Within r²SCAN, AgMn3Cr8S16(10-11) surface (space group R3m) (terminated by S (out of 3 S) over Cr, 3 S, S and Mn) is found to have a vacuum work function of 5.85 eV.